[r2SCAN] Sn2SiGe7C10 in C2, no. 5: formation energy = 0.4 eV per atom
[PBEsol] InBNSb in R3m, no. 160, substitutional S on the N site, 1 in 7: density of states within about 0.4 eV of the Fermi level = 0.144 states/eV per atom
[PBE] hafnium titanium silicide (HfTiSi4) in Amm2, no. 38, neutral Hf on the Ti site, 30-atom cell: density of states within about 0.4 eV of the Fermi level = 0.278 states/eV per atom
[HSE06@PBE] GaTeCl in Pnnm, sheet, 1 layer: electron affinity = 4.0 eV
[r2SCAN+D3(BJ)] hafnium titanium selenide (Hf2TiSe6) in P-3m1, no. 164, substitutional Nb on the Ti site, 1 in 4 (remark: doubtful: it includes the strain energy of another functional's geometry): substitution energy = 1.2 eV
[PBE+D3(BJ)] WSSe in P3m1, neutral S-on-Se antisite (site 4 of 4), 36-atom cell: mean outward shift of the defect site's first shell of neighbours = -0.030 Å, largest shift of a host atom = 0.031 Å
[PBEsol] FeCo6Pt intermetallic in P4/mmm, no. 123, neutral Pt vacancy, 32-atom cell: density of states within about 0.4 eV of the Fermi level = 1.215 states/eV per atom, spin polarisation near the Fermi level = -56.32 %, net spin moment of the cell = 50.8 μB, largest spin moment on one atom = 2.576 μB
[PBEsol] cubic diamond (C), (110) facet, 20.1 Å film, hydrogen-capped: calculated smallest direct gap = 1.981 eV [experiment: bulk C (diamond, Fd-3m): smallest direct gap = 7.4 eV (single crystal, 300 K, type IIa, optical)]